According to transition-state theory on r2SCAN+rVV10, the reaction MoOCl4 → MoOCl3* + Cl* at a full inhibitor layer of ethanol (bound by EtOH → C2H5O* + ½ H2; 6.7 per nm²) on TiN (100), bare (1.78 nm² supercell, gas pressure 10 Pa) (remark: not checked against measurements; each molecule is taken to wait as the bound ion; the adsorbed precursor is ionized, so this holds only at about one per cell; with estimated vibrations) has an activation energy of the reaction from the adsorbed state, from the local Arrhenius slope at 400 °C of 0.65 eV, a log10 of the first-order pre-exponential factor for reaction of the adsorbed species in s⁻¹ at 400 °C of 10.9, a log k (base 10, k in s⁻¹) for the surface reaction from the adsorbed state at 400 °C of 6.0 and a log10 of the forward rate per site in s⁻¹ at 400 °C, ignoring the reverse reaction of 4.1.

According to transition-state theory on r2SCAN+rVV10, the reaction [C5HF6O2]* + HfCl4 → Cl* + [C5HF6O2]HfCl3* at a full inhibitor layer of hexafluoroacetylacetone (enol) (bound by Hhfac → C5HO2F6* + ½ H2; 2.7 per nm²) on clean Cu(111) surface (1.48 nm² supercell, gas pressure 10 Pa) (remark: not checked against measurements; a higher saddle may lie on the way; from a constrained structure, not a true saddle; the top may be a constrained point on the way into the layer; with estimated vibrations) has an activation energy of the reaction from the adsorbed state, from the local Arrhenius slope at 250 °C of 0.63 eV, a log10 of the first-order pre-exponential factor for reaction of the adsorbed species in s⁻¹ at 250 °C of 13.6, a log k (base 10, k in s⁻¹) for the surface reaction from the adsorbed state at 250 °C of 7.5 and a lg of the reactive collision probability at the surface at 250 °C of -5.7.

According to transition-state theory on optB88-vdW//r2SCAN+rVV10, the reaction OH* + AcOH → OAc* + H2O (AcOH = acetic acid) on amorphous HfO2 with 6.7 OH per nm² (1.19 nm² cell, gas at 10 Pa) (remark: r2SCAN+rVV10 missed its lab check on sticking probabilities; one patch of a glass that a learned potential made; with estimated vibrations) has an activation energy of the reaction from the adsorbed state, from the local Arrhenius slope at 250 °C of 0.22 eV, a log k (base 10, k in s⁻¹) for the surface reaction from the adsorbed state at 250 °C of 11.0, a log10 k_r (reverse reaction, k_r in s⁻¹) at 250 °C of 13.0 and a lg of the reactive collision probability at the surface at 250 °C of 0.0.

According to transition-state theory on rev-vdW-DF2//r2SCAN+rVV10, the reaction Mo(CO)6 → Mo(CO)5* + CO* at a full inhibitor layer of acetylacetone (enol) (bound by Hacac → C5H7O2* + ½ H2; 3.3 per nm²) on bare Mo(110) (1.54 nm² cell, gas at 10 Pa) (remark: not checked against measurements; from a constrained structure, not a true saddle; with estimated vibrations) has an activation energy of the reaction from the adsorbed state, from the local Arrhenius slope at 250 °C of 1.26 eV, a log k (base 10, k in s⁻¹) for the surface reaction from the adsorbed state at 250 °C of -3.2, a log10 k_r (reverse reaction, k_r in s⁻¹) at 250 °C of 8.6 and a log10 of the forward rate per site in s⁻¹ at 250 °C, ignoring the reverse reaction of -12.9.

At the transition-state theory on ωB97M-V//r2SCAN+rVV10 level, the reaction O-H* + SiH2(NEt2)2 → O-SiH2(NEt2)* + HNEt2 (SiH2(NEt2)2 = bis(diethylamino)silane) on OH-terminated amorphous SiO₂ (4.1 OH nm⁻²) (1.45 nm² supercell, gas pressure 10 Pa) (remark: r2SCAN+rVV10 missed its lab check on sticking probabilities; one patch of a glass that a learned potential made; the reference surface relaxed to a lower form; the slab has a lower form) shows an activation energy of the reaction from the adsorbed state, from the local Arrhenius slope at 250 °C of 0.35 eV, a log k (base 10, k in s⁻¹) for the surface reaction from the adsorbed state at 250 °C of 8.1, a log10 k_r (reverse reaction, k_r in s⁻¹) at 250 °C of 4.4 and a lg of the reactive collision probability at the surface at 250 °C of -1.2.

According to transition-state theory on HSE06-D3(BJ)//r2SCAN+rVV10, the reaction N-H* + Ru(EtCp)2 → N-Ru(EtCp)* + EtCpH (Ru(EtCp)2 = bis(ethylcyclopentadienyl)ruthenium) at a full inhibitor layer of HCOOH (bound by HCOOH + NH2* → CHO2* + NH3; 4.3 per nm²) on a-Si₃N₄ surface bearing 4.3 NH₂ groups and 4.3 NH groups per nm² (1.16 nm² supercell, gas pressure 10 Pa) (remark: not checked against measurements; its edge-sharing tetrahedra may be unusually reactive; one patch of a glass that a learned potential made; the slab has a lower form; with estimated vibrations) has an activation energy of the reaction from the adsorbed state, from the local Arrhenius slope at 250 °C of 3.12 eV, a log k (base 10, k in s⁻¹) for the surface reaction from the adsorbed state at 250 °C of -17.1, a log10 k_r (reverse reaction, k_r in s⁻¹) at 250 °C of 3.8, an Arrhenius activation energy for product desorption into the gas phase at 250 °C of 1.12 eV, a common logarithm of k_des in s⁻¹ for the volatile product at 250 °C of 7.6 and a lg of the reactive collision probability at the surface at 250 °C of -25.1.

At the transition-state theory on rev-vdW-DF2//r2SCAN+rVV10 level, the reaction Hf(NMe2)4 → Hf(NMe2)3* + NMe2* (Hf(NMe2)4 = tetrakis(dimethylamido)hafnium) at a full inhibitor layer of butyl(dimethylamino)dimethylsilane (bound by SiMe2(nBu)(NMe2) → SiC8H20N* + ½ H2; 2.0 per nm²), less one molecule per cell, on bare W(110) (1.48 nm² cell, gas at 10 Pa) (remark: not checked against measurements; from a constrained structure, not a true saddle; the top may be a constrained point on the way into the layer; with estimated vibrations) shows an activation energy of the reaction from the adsorbed state, from the local Arrhenius slope at 250 °C of 0.42 eV, a log k (base 10, k in s⁻¹) for the surface reaction from the adsorbed state at 250 °C of 4.9, a log10 k_r (reverse reaction, k_r in s⁻¹) at 250 °C of 2.4 and a log10 of the forward rate per site in s⁻¹ at 250 °C, ignoring the reverse reaction of -4.3.

At the transition-state theory on rev-vdW-DF2//r2SCAN+rVV10 level, the reaction HfCl4 → HfCl3* + Cl* on clean Rh(111) surface (0.99 nm² supercell, gas pressure 10 Pa) (remark: this method missed its lab check on sticking probabilities; its electronic state is in doubt; r2SCAN+rVV10's magnetism here may be an artefact) shows an activation energy of the reaction from the adsorbed state, from the local Arrhenius slope at 250 °C of 0.19 eV, a log k (base 10, k in s⁻¹) for the surface reaction from the adsorbed state at 250 °C of 10.9, a log10 k_r (reverse reaction, k_r in s⁻¹) at 250 °C of 11.2 and a log10 of the forward rate per site in s⁻¹ at 250 °C, ignoring the reverse reaction of 4.1.

At the transition-state theory on optB88-vdW//r2SCAN+rVV10 level, the reaction O-H* + MoCl5 → O-MoCl4* + HCl at a full inhibitor layer of trimethoxy(propyl)silane (bound by Si(nPr)(OMe)3 + H* → SiC5H13O2* + CH4O; 2.0 per nm²) on OH-terminated amorphous TiO₂ (4.1 OH nm⁻²) (1.46 nm² supercell, gas pressure 10 Pa) (remark: not checked against measurements; from a constrained structure, not a true saddle; one patch of a glass that a learned potential made; with estimated vibrations) shows an activation energy of the reaction from the adsorbed state, from the local Arrhenius slope at 400 °C of 0.80 eV, a log k (base 10, k in s⁻¹) for the surface reaction from the adsorbed state at 400 °C of 5.2 and a lg of the reactive collision probability at the surface at 400 °C of -5.2.

According to transition-state theory on HSE06-D3(BJ)//r2SCAN+rVV10, the reaction O-H* + Ru(EtCp)2 → O-Ru(EtCp)* + EtCpH (Ru(EtCp)2 = bis(ethylcyclopentadienyl)ruthenium) at a full inhibitor layer of (dimethylamino)trimethylsilane (bound by SiMe3(NMe2) + H* → SiC3H9* + C2H7N; 2.7 per nm²), less one molecule per cell, on OH-terminated amorphous Al₂O₃ (7.2 OH nm⁻²) (1.11 nm² supercell, gas pressure 10 Pa) (remark: not checked against measurements; an unconfirmed saddle; one patch of a glass that a learned potential made; the slab has a lower form; with estimated vibrations) has an activation energy of the reaction from the adsorbed state, from the local Arrhenius slope at 250 °C of 3.06 eV, a log k (base 10, k in s⁻¹) for the surface reaction from the adsorbed state at 250 °C of -17.6, a log10 k_r (reverse reaction, k_r in s⁻¹) at 250 °C of 1.6 and a lg of the reactive collision probability at the surface at 250 °C of -26.8.

According to transition-state theory on rev-vdW-DF2//r2SCAN+rVV10, the reaction O-H* + Hf(MeCp)2Me2 → O-Hf(MeCp)2Me* + CH4 (Hf(MeCp)2Me2 = dimethylbis(methylcyclopentadienyl)hafnium) on amorphous WO3 with 4.1 OH per nm² (a model of tungsten's native oxide) (1.46 nm² cell, gas at 10 Pa) (remark: this method missed its lab check on sticking probabilities; one patch of a glass that a learned potential made) has an activation energy of the reaction from the adsorbed state, from the local Arrhenius slope at 250 °C of 0.18 eV, a log k (base 10, k in s⁻¹) for the surface reaction from the adsorbed state at 250 °C of 10.2, a log10 k_r (reverse reaction, k_r in s⁻¹) at 250 °C of -8.2 and a lg of the reactive collision probability at the surface at 250 °C of -0.5.

According to transition-state theory on optB88-vdW//r2SCAN+rVV10, the reaction PhCOOH → C7H5O2* + H* (by O-H scission; PhCOOH = benzoic acid) on clean Ru(0001) surface (1.01 nm² supercell, gas pressure 10 Pa) (remark: r2SCAN+rVV10 missed its lab check on sticking probabilities) has an activation energy of the reaction from the adsorbed state, from the local Arrhenius slope at 250 °C of 0.34 eV, a log k (base 10, k in s⁻¹) for the surface reaction from the adsorbed state at 250 °C of 9.6, a log10 k_r (reverse reaction, k_r in s⁻¹) at 250 °C of 2.5 and a lg of the reactive collision probability at the surface at 250 °C of 0.0.

At the transition-state theory on r2SCAN+rVV10 level, the reaction O-H* + Mo(cht)(CO)3 → O-Mo(CO)3(cht·H)* (Mo(cht)(CO)3 = tricarbonyl(cycloheptatriene)molybdenum) on OH-terminated amorphous Ta₂O₅ (4.7 OH nm⁻²) (1.27 nm² supercell, gas pressure 10 Pa) (remark: this method missed its lab check on sticking probabilities; one patch of a glass that a learned potential made; the saddle may be that of another motion; the slab has a lower form; with estimated vibrations) shows an activation energy of the reaction from the adsorbed state, from the local Arrhenius slope at 250 °C of 1.19 eV, a log10 of the first-order pre-exponential factor for reaction of the adsorbed species in s⁻¹ at 250 °C of 12.8, a log k (base 10, k in s⁻¹) for the surface reaction from the adsorbed state at 250 °C of 1.4, a log10 k_r (reverse reaction, k_r in s⁻¹) at 250 °C of 5.8 and a log10 of the forward rate per site in s⁻¹ at 250 °C, ignoring the reverse reaction of -0.7.

According to transition-state theory on HSE06-D3(BJ)//r2SCAN+rVV10, the reaction N-H* + Hf(NO3)4 → N-Hf(NO3)3* + HNO3 on AlN(0001), with NH2 on three in four of the top Al atoms and NH3 on the rest (1.00 nm² cell, gas at 10 Pa) (remark: r2SCAN+rVV10 missed its lab check on sticking probabilities; a higher saddle may lie on the way; an upper limit; the adsorbed molecule has a nearly broken bond; the polar slab has an unscreened field) has an activation energy of the reaction from the adsorbed state, from the local Arrhenius slope at 250 °C of 2.00 eV and a log k (base 10, k in s⁻¹) for the surface reaction from the adsorbed state at 250 °C of -5.7.

According to transition-state theory on r2SCAN+rVV10, the reaction O-H* + HfCl4 → O-HfCl3* + HCl at a full inhibitor layer of ethanol (bound by EtOH + OH* → C2H5O* + H2O; 4.5 per nm²), less one molecule per cell, on hydroxylated m-ZrO₂(-111) surface (4.5 bridging OH/nm²) (1.33 nm² supercell, gas pressure 10 Pa) (remark: not checked against measurements; from a constrained structure, not a true saddle; the true top may be higher; with estimated vibrations) has an activation energy of the reaction from the adsorbed state, from the local Arrhenius slope at 250 °C of 0.82 eV, a log10 of the first-order pre-exponential factor for reaction of the adsorbed species in s⁻¹ at 250 °C of 13.1, a log k (base 10, k in s⁻¹) for the surface reaction from the adsorbed state at 250 °C of 5.2 and a lg of the reactive collision probability at the surface at 250 °C of 0.0.

At the transition-state theory on optB88-vdW//r2SCAN+rVV10 level, the reaction [C2H3O2]* + Hf(NMe2)4 → NMe2* + [C2H3O2]Hf(NMe2)3* (Hf(NMe2)4 = tetrakis(dimethylamido)hafnium) at a full inhibitor layer of acetic acid (bound by AcOH + OH* → C2H3O2* + H2O; 5.6 per nm²) on OH-covered Cu₂O(100) (5.6 bridging OH per nm²), a model for native Cu oxide (1.43 nm² supercell, gas pressure 10 Pa) (remark: not checked against measurements; an unconfirmed saddle; with estimated vibrations) shows an activation energy of the reaction from the adsorbed state, from the local Arrhenius slope at 250 °C of 1.55 eV, a log k (base 10, k in s⁻¹) for the surface reaction from the adsorbed state at 250 °C of -1.8 and a log10 of the forward rate per site in s⁻¹ at 250 °C, ignoring the reverse reaction of -16.0.